Calculated properties

Calculations on a Zn/ZnS (110) Schottky contact with r²SCAN with HSE06 band edges (remark: this method failed a lab check: a barrier's change between two contacts on one III–V crystal; this method failed a lab check: a barrier's change between two nitrides or other such compounds on Si or Ge) yield a ΦBn of 1.30 eV and a ΦBp of 2.05 eV.
With r²SCAN+rVV10, we obtain for SrO₂ (001) deposited on Zr₃GeO₈ (001) a work of separation (WoS) of 1.06 J/m2, a shortest interatomic distance across the interface of 2.48 angstrom and an interfacial dipole shift of -0.95 eV.
With HSE06 + SOC, we obtain for the GaAs–GaAs₀.₈₇₅Sb₀.₁₂₅ heterointerface, pseudomorphic on GaAs(110) an electron barrier from GaAs into GaAs₀.₈₇₅Sb₀.₁₂₅ of -0.003 eV, a hole barrier from GaAs into GaAs₀.₈₇₅Sb₀.₁₂₅ of -0.228 eV, a calculated bandgap of GaAs of 1.304 eV and a calculated bandgap of GaAs₀.₈₇₅Sb₀.₁₂₅ of 1.073 eV.
With r²SCAN+rVV10, we obtain for InSb (110) deposited on GeAsSe (001) a work of separation (WoS) of 0.18 J/m2, a shortest interatomic distance across the interface of 3.45 angstrom and an interfacial dipole shift of -0.06 eV.
With r²SCAN+rVV10, we obtain for MoP₂ (021) deposited on La₂Pd₂O₅ (111) (remark: this method failed a lab check: work of separation) a work of separation (WoS) of 1.98 J/m2.
With r²SCAN with HSE06 band edges, we obtain for a TiCu₂Al/AlN (0001) Schottky contact (remark: this method failed its lab check) a ΦBn of 2.02 eV and a ΦBp of 3.59 eV.
With r²SCAN+rVV10, we obtain for Pna21 MgGeN2(010) on Pmc21 InGaN2(010) [wurtzite (10-10)] a work of separation (WoS) of 1.90 J/m2, a shortest interatomic distance across the interface of 1.88 angstrom and an interfacial dipole shift of -0.04 eV.
With r²SCAN+rVV10 with HSE06 band edges, we obtain for fcc Co (100) on Sr₃P₂O₈ (011̄5) (remark: this method failed a lab check: a barrier's change between two metals on one substrate) a ΦBn of 2.86 eV and a ΦBp of 4.67 eV.
Calculations on a Sr/Si (111) Schottky contact with r²SCAN yield an interfacial energy γ of -0.75 J/m2.
Calculations on Ti₃AlN (111) on Sr₃V₂O₈ (0001) with r²SCAN+rVV10 with HSE06 band edges (remark: this method failed a lab check: a barrier's change between two metals on one substrate) yield a ΦBn of 0.52 eV and a ΦBp of 4.71 eV.
With r²SCAN, we obtain for Si(001)/NiSi(010) heterointerface with Ga atoms occupying Si sites (1.69 x 10^14 cm^-2) (remark: an idealized interface; this method failed its lab check) an energy for Si-site substitution in the NiSi interior with respect to the main interfacial site of 0.22 eV.
Calculations on the cubic CuI (110)/cubic CdSe (110) interface with HSE (remark: not checked against measurements) yield a hole barrier from CuI into CdSe of 0.87 eV and an electron barrier from CdSe into CuI of 2.03 eV.